Computed values

Task: estimate the DFT-PBEsol result for antisite disorder in LuSi (Cmcm) (long-range order parameter 0.75, where 1 is ordered and 0 random) (remark: the lattice partly rebuilt itself on relaxing; a cell changed shape, which a film might not allow; not fully relaxed).
Answer: minimum Lu–Lu nearest-neighbor distance 2.74 Å, shortest Lu–Si distance 2.54 Å and minimum Si–Si nearest-neighbor distance 2.30 Å